Calculated properties

## ordered NaIn₀.₅Al₀.₅Cl₃ (P4/mmm)
PET-MAD-S 1.6 (machine-learned potential) results
softest optical mode frequency at q = 0 (negative if unstable): -129.6 cm⁻¹

## YSc₂AlN₄ (I4̄m2)
PET-OMAD-S (machine-learned potential) results
softest optical mode frequency at q = 0 (negative if unstable): -199.4 cm⁻¹